First-principles data

We ran DFT-PBEsol on PbSn5C6 in P3m1 and found that its calculated density is 7.446 g/cm^3, its average nearest-neighbor distance is 2.182 Å, its cell length a is 3.578 Å, its lattice parameter c is 17.56 Å and its average distance from the Sn site to its 4 nearest neighbors is 2.183 Å. We ran DFT (r2SCAN) on ZrTa₃Si₄ in Cmc2₁ and found that its calculated density is 9.855 g/cm^3, its average nearest-neighbor distance is 2.513 Å, its cell length a is 7.615 Å, its b is 10.08 Å, its lattice parameter c is 6.553 Å and its average distance from the Ta site to its 7 nearest neighbors is 2.668 Å. We ran PBE+D3(BJ) on Mo₂S₃Se in P3m1 and found that its calculated density is 5.701 g/cm^3, its average nearest-neighbor distance is 2.421 Å, its cell length a is 3.179 Å, its lattice parameter c is 12.22 Å and its average distance from the Mo site to its 6 nearest neighbors is 2.431 Å. We ran DFT-PBEsol on TiRh in P6̄m2 and found that its calculated density is 8.584 g/cm^3, its average nearest-neighbor distance is 2.642 Å and its average distance from the Rh site to its 12 nearest neighbors is 2.749 Å. Experimentally, TiRh (phase not stated) has a density of 8.31 g/cm³. We ran DFT-PBE on CdZn5O6 in Cm and found that its calculated density is 5.653 g/cm^3, its average nearest-neighbor distance is 2.018 Å, its cell length a is 12.27 Å, its b is 3.335 Å, its lattice parameter c is 7.948 Å and its lattice parameter β (conventional cell) is 104.8 °. When Ba₂ZrTiO₆ in Fm3̄m (+2% isotropic strain within the (001) plane) is calculated with DFT-PBEsol, the calculated density is 6.099 g/cm^3, the average nearest-neighbor distance is 2.179 Å, the minimum first-shell distance around Zr is 2.079 Å, the longest Zr bond length in the first coordination shell is 2.131 Å and the relative change in the (001) interplanar spacing is -1.143 %. When WGe in P2₁3 is calculated with DFT-PBE, the calculated density is 13.60 g/cm^3, the average nearest-neighbor distance is 2.509 Å, the cell length a is 5.004 Å and the average distance from the W site to its 13 nearest neighbors is 2.863 Å. We ran PBE+D3(BJ) on GaBNSb in P6̄m2 and found that its calculated density is 5.221 g/cm^3, its average nearest-neighbor distance is 2.028 Å, its cell length a is 3.512 Å, its lattice parameter c is 6.439 Å and its average distance from the Ga site to its 3 nearest neighbors is 2.028 Å. We ran DFT-PBEsol on Cs₄SnS₄ in P4̄3m (+2.4% isotropic strain within the (001) plane) and found that its calculated density is 3.766 g/cm^3, its average nearest-neighbor distance is 2.892 Å, its minimum first-shell distance around Cs is 3.484 Å, its longest Cs bond length in the first coordination shell is 3.756 Å and its relative change in the (001) interplanar spacing is -1.415 %. We ran DFT-PBEsol on Hf₂N₂O in I4/mmm and found that its calculated density is 7.829 g/cm^3, its average nearest-neighbor distance is 2.012 Å, its cell length a is 3.966 Å, its lattice parameter c is 10.81 Å and its average distance from the Hf site to its 4 nearest neighbors is 2.079 Å. We ran DFT-PBE on MoWO₅ in I4mm and found that its calculated density is 4.777 g/cm^3, its average nearest-neighbor distance is 1.875 Å, its cell length a is 5.255 Å, its lattice parameter c is 9.058 Å and its average distance from the Mo site to its 5 nearest neighbors is 1.902 Å. When Ca3Ru2O7 in I4/mmm is calculated with DFT-PBEsol, the calculated density is 4.976 g/cm^3, the average nearest-neighbor distance is 2.050 Å, the cell length a is 3.862 Å, the lattice parameter c is 19.44 Å and the mean distance between the Ca site and its first-shell neighbors is 2.652 Å. We ran PBE+D3(BJ) on ZrPtSe₄ in P3̄m1 and found that its calculated density is 7.495 g/cm^3, its average nearest-neighbor distance is 2.601 Å, its cell length a is 3.729 Å, its lattice parameter c is 11.08 Å and its average distance from the Zr site to its 6 nearest neighbors is 2.688 Å. When YCu₃S₃ in R3̄ is calculated with DFT-PBEsol, the calculated density is 5.294 g/cm^3, the average nearest-neighbor distance is 2.351 Å, the cell length a is 6.583 Å, the lattice parameter c is 18.84 Å and the average distance from the S site to its 4 nearest neighbors is 2.331 Å. Measurements on YCu3S3 (trigonal, P-3) find a density of 4.7 g/cm³ (pycnometric). We ran DFT (LDA) on TiZrO₄ in Pmmn and found that its calculated density is 5.575 g/cm^3, its average nearest-neighbor distance is 1.975 Å, its cell length a is 3.440 Å, its b is 3.469 Å, its lattice parameter c is 10.14 Å and its average distance from the Ti site to its 8 nearest neighbors is 2.127 Å. In experiments on TiZrO4 (orthorhombic, Pbcn), the density is 5.15 g/cm³ (theoretical density from unit cell). When Mn2O3 in Ia-3 (-0.75% uniaxial strain along [001]) is calculated with DFT-PBEsol, the calculated density is 5.090 g/cm^3, the average nearest-neighbor distance is 1.915 Å, the minimum first-shell distance around Mn is 1.907 Å, the longest Mn bond length in the first coordination shell is 2.224 Å and the mean transverse strain ε_trans is 0.243 %. In the lab, unstrained Mn2O3 (α, Ia-3) shows a density of 4.89 g/cm³ (298 K). When Na₂Ga₂S₃Se in Pm is calculated with DFT-PBE, the calculated density is 3.290 g/cm^3, the average nearest-neighbor distance is 2.507 Å, the cell length a is 4.297 Å, the b is 3.842 Å, the lattice parameter c is 11.23 Å and the lattice parameter β (conventional cell) is 100.9 °. We ran PBE+D3(BJ) on PTaC2 in P3m1 and found that its calculated density is 7.533 g/cm^3, its average nearest-neighbor distance is 1.941 Å, its cell length a is 3.109 Å, its lattice parameter c is 18.64 Å and its mean distance between the P site and its first-shell neighbors is 1.878 Å. We ran DFT-PBEsol on cubic germanium monoselenide and found that its calculated density is 5.874 g/cm^3, its average nearest-neighbor distance is 2.778 Å, its cell length a is 5.555 Å and its average distance from the Se site to its 6 nearest neighbors is 2.778 Å. Experiment gives GeSe (Fm-3m) a = 5.73 Å (high-temperature cubic B1). Experiment gives GeSe (Pnma) a density of 5.6 g/cm³. When Mg₃ZnSe₄ in P4̄3m is calculated with DFT-PBE, the calculated density is 3.617 g/cm^3, the average nearest-neighbor distance is 2.538 Å, the cell length a is 5.930 Å and the average distance from the Mg site to its 4 nearest neighbors is 2.588 Å. We ran DFT-PBEsol on layered hexagonal AlN in P63/mmc (started as P63/mmc) and found that its calculated density is 3.482 g/cm^3, its average nearest-neighbor distance is 1.906 Å, its cell length a is 3.302 Å, its lattice parameter c is 4.141 Å and its minimum pair distance r_min around Al sites is 1.906 Å. Experiment gives AlN (P63mc) a density of 3.3 g/cm³ (ceramic, 99% purity). When Sn₇ZnO₈ in Cm is calculated with rev-vdW-DF2, the calculated density is 6.223 g/cm^3, the average nearest-neighbor distance is 2.138 Å, the cell length a is 5.223 Å, the b is 4.487 Å, the lattice parameter c is 23.44 Å and the lattice parameter β (conventional cell) is 95.60 °. When CoAgTe4 in P21/c is calculated with DFT-PBEsol, the calculated density is 8.101 g/cm^3, the average nearest-neighbor distance is 2.577 Å, the cell length a is 6.633 Å, the b is 6.466 Å, the lattice parameter c is 6.475 Å and the lattice parameter β (conventional cell) is 91.53 °. When Mo₄S₅Se₃ in Pm (Pm ordering, 35% unlike pairs) is calculated with PBE+D3(BJ), the calculated density is 5.957 g/cm^3, the average nearest-neighbor distance is 2.431 Å, the cell length a is 5.530 Å, the b is 3.194 Å, the lattice parameter c is 12.33 Å and the lattice parameter β (conventional cell) is 90.01 °.